Computed values

Formula  Symmetry  Functional  Mean electron effective mass [m_e]
CsRb2Tl3Br6  C2/m  r2SCAN+rVV10  0.47
Br1 Ca1 Fe1 O2  C2/m, #12  r2SCAN+U  46.00
Fr1 H1 Mn1 O10 P3  C2, #5  r2SCAN+U  0.87
Fe3OF5  Pmn21  r2SCAN+U  33.00
Cl2 F1 Tl1 V1  P4/mmm, #123  r2SCAN+U  0.31
Ag1 As5 Ba8  I-4, #82  r2SCAN+rVV10  1.40
Mg4 Mn9 O13  R3m, #160  r2SCAN+U  0.50
Fe2CrO5  Cmcm  r2SCAN+U  15.00
C9H10N4O3  P-1, #2  r2SCAN+rVV10  5.80
Ca2Sb2O7  Imma  DFT (r2SCAN)  0.35
Cl1 Pb1 Se1  C2/m, #12  r2SCAN+rVV10  0.81
C4H12Cl4Se2Te  P21/c, #14  r2SCAN+rVV10  1.20
Se2O2F2  C2  r2SCAN+rVV10  1.10
C22H32N6O6  P-1, #2  r2SCAN+rVV10  15.00
Cl6 Co1 K2 Pb1  P-1, #2  r2SCAN+U+rVV10  18.00
Cl8 Cs1 Rb2 Tc1  P2/m, #10  r2SCAN+rVV10  0.41